diffusion Monte Carlo on cohesion (with LDA's fixed nodes, against r2SCAN+rVV10) predicts that BPS4 (space group No. 23) has a ΔE_coh (DMC − DFT) of -0.19 eV per atom.
diffusion Monte Carlo on cohesion (with LDA's fixed nodes, against r2SCAN+rVV10) gives monoclinic ZrO2 (space group P21/c) a ΔE_coh (DMC − DFT) of -0.07 eV per atom.
diffusion Monte Carlo on cohesion (with LDA's fixed nodes, against r2SCAN+rVV10) gives Be3P2 (space group Ia-3) a ΔE_coh (DMC − DFT) of -0.42 eV per atom.
diffusion Monte Carlo on cohesion (with LDA's fixed nodes, against r2SCAN+rVV10) predicts that SrBr2·2H2O (space group C2/m) has a ΔE_coh (DMC − DFT) of -0.03 eV per atom.
diffusion Monte Carlo on cohesion (with LDA's fixed nodes, against r2SCAN+rVV10) predicts that SbSeI (space group Pnma) has a ΔE_coh (DMC − DFT) of -0.16 eV per atom.
diffusion Monte Carlo on cohesion (with LDA's fixed nodes, against r2SCAN+rVV10) gives fluoroperovskite CsCaF3 a ΔE_coh (DMC − DFT) of -0.11 eV per atom.
diffusion Monte Carlo on cohesion (with LDA's fixed nodes, against r2SCAN) gives RbP3O8 (space group No. 147) a ΔE_coh (DMC − DFT) of -0.03 eV per atom.
diffusion Monte Carlo on cohesion (with LDA's fixed nodes, against r2SCAN+rVV10) predicts that ClOF3 (space group No. 14) has a ΔE_coh (DMC − DFT) of -0.37 eV per atom.
diffusion Monte Carlo on cohesion (with LDA's fixed nodes, against r2SCAN+rVV10) predicts that K2SiSe3 (space group No. 12) has a ΔE_coh (DMC − DFT) of -0.08 eV per atom.
diffusion Monte Carlo on cohesion (with LDA's fixed nodes, against r2SCAN) predicts that PN2H (space group No. 1) has a ΔE_coh (DMC − DFT) of -0.06 eV per atom.
diffusion Monte Carlo on cohesion (with LDA's fixed nodes, against r2SCAN+rVV10) gives MgBe3C2 (space group No. 129) a ΔE_coh (DMC − DFT) of -0.38 eV per atom.
diffusion Monte Carlo on cohesion (with LDA's fixed nodes, against r2SCAN+rVV10) gives Ca2Si (space group Fm-3m) a ΔE_coh (DMC − DFT) of -0.41 eV per atom.
diffusion Monte Carlo on cohesion (with LDA's fixed nodes, against r2SCAN+rVV10) gives AlTeI (space group No. 11) a ΔE_coh (DMC − DFT) of -0.10 eV per atom.
diffusion Monte Carlo on cohesion (with LDA's fixed nodes, against r2SCAN+rVV10) gives antifluorite Rb2O a ΔE_coh (DMC − DFT) of -0.10 eV per atom.
diffusion Monte Carlo on cohesion (with LDA's fixed nodes, against r2SCAN) predicts that Sb2O5 (space group No. 15) has a ΔE_coh (DMC − DFT) of 0.15 eV per atom.
diffusion Monte Carlo on cohesion (with LDA's fixed nodes, against r2SCAN) predicts that Ca5SiSb2 (space group No. 166) has a ΔE_coh (DMC − DFT) of -0.26 eV per atom.
diffusion Monte Carlo on cohesion (with LDA's fixed nodes, against r2SCAN+rVV10) gives MgAl2O4 spinel (space group No. 227) a ΔE_coh (DMC − DFT) of -0.17 eV per atom.
diffusion Monte Carlo on cohesion (with LDA's fixed nodes, against r2SCAN) predicts that ordered CsI0.5Br0.5 (space group No. 166) has a ΔE_coh (DMC − DFT) of 0.16 eV per atom.
diffusion Monte Carlo on cohesion (with LDA's fixed nodes, against r2SCAN) gives SiSe2 (space group No. 72) a ΔE_coh (DMC − DFT) of 0.02 eV per atom.
diffusion Monte Carlo on cohesion (with LDA's fixed nodes, against r2SCAN+rVV10) predicts that C6H16NBr (space group No. 4) has a ΔE_coh (DMC − DFT) of 0.01 eV per atom.
diffusion Monte Carlo on cohesion (with LDA's fixed nodes, against r2SCAN) gives SrBe2P2 (space group No. 164) a ΔE_coh (DMC − DFT) of -0.27 eV per atom.
diffusion Monte Carlo on cohesion (with LDA's fixed nodes, against r2SCAN+rVV10) predicts that anti-K2NiF4-type Ca4P2O has a ΔE_coh (DMC − DFT) of -0.35 eV per atom.
diffusion Monte Carlo on cohesion (with LDA's fixed nodes, against r2SCAN) gives Be4SiN4 (space group No. 25) a ΔE_coh (DMC − DFT) of -0.16 eV per atom.
diffusion Monte Carlo on cohesion (with LDA's fixed nodes, against r2SCAN+rVV10) gives BeB7 (space group Cm) a ΔE_coh (DMC − DFT) of -0.34 eV per atom.